First-principles data

We ran r²SCAN on Rh5Ca2GeSi2 (P4/mbm) and found that its avg. Bader vol. (Ca) is 11.8 Å3, its avg. Bader vol. (Rh) is 19.3 Å3, its avg. Bader vol. (Ge) is 16.4 Å3 and its avg. Bader vol. (Si) is 10.8 Å3.

We ran r²SCAN on AlZn2Au4La (R-3m) and found that its ε2 at 0.5 eV excluding the intraband (Drude) term is 74, its ε2 at 0.75 eV excluding the intraband (Drude) term is 61, its ε2 at 1 eV excluding the intraband (Drude) term is 40, its ε2 at 1.25 eV excluding the intraband (Drude) term is 32, its ε2 at 1.5 eV excluding the intraband (Drude) term is 26 and its ε2 at 2 eV excluding the intraband (Drude) term is 21.

We ran HSE on PtP2S6 (C2) and found that its theoretical minimum vertical gap between the valence and conduction bands is 2.14 eV, its theoretical SOC-corrected band gap is 1.86 eV and its theoretical smallest direct gap including spin–orbit coupling (SOC) is 2.15 eV.

When InZn2Sc3 (P4/mmm) is calculated with r²SCAN, the normalized volume derivative of the magnetic moment, (V/M)(dM/dV) is 0.61 and the hydrostatic bulk modulus is 78.6 GPa.

We ran r²SCAN on Y2ZrFe9 (R-3m) and found that its net magnetic moment μ is 1.58 Bohr magnetons per atom.

When Ag2TeS (C2) is calculated with r²SCAN, the optical absorption per unit volume of a small spherical particle in water between 400 and 700 nm is 35 μm²/μm³ and the optical absorption per unit volume of a small spherical particle in water between 700 and 1350 nm is 5.2 μm²/μm³.

We ran r²SCAN on AlFe2Zr2 (Immm) and found that its formation enthalpy is -0.19 eV/atom.

When C15H16N2O (Cc) is calculated with r2SCAN+rVV10, the hole band mass in a direction inclined at 7° to [001] is 1.2 m0 and the hole effective mass at 7 degrees from the direction perpendicular to the bc plane is 6.0 m0.

When CaAgSbTe3 (P21/m) is calculated with r2SCAN+rVV10, the Bader partial charge averaged over Ag sites is 0.03 e, the Bader partial charge averaged over Ca sites is 1.48 e, the Bader partial charge averaged over Sb sites is 0.71 e and the Bader partial charge averaged over Te sites is -0.74 e.

When Zn4OF6 (P63mc) is calculated with r²SCAN, the zz component of the O electric-field-gradient tensor in its principal axis system is 1.15 ×10²¹ V/m², the O quadrupolar asymmetry parameter ηQ is 0.00, the magnitude of the O quadrupole coupling constant is 0.709 MHz and the highest NQR transition frequency for O is 0.213 MHz.

When Bi4Y5S (I4/m) is calculated with r2SCAN+rVV10, the L* is 69, the color coordinate a* is -2, the b* (CIELAB color) is 1 and the CIE 1976 a,b chroma is 2.

We ran r²SCAN on GaCuPdNi (F-43m) and found that its ε2 at 0.5 eV excluding the intraband (Drude) term is 38, its ε2 at 0.75 eV excluding the intraband (Drude) term is 20, its ε2 at 1 eV excluding the intraband (Drude) term is 14, its ε2 at 1.25 eV excluding the intraband (Drude) term is 17, its ε2 at 1.5 eV excluding the intraband (Drude) term is 15 and its ε2 at 2 eV excluding the intraband (Drude) term is 15.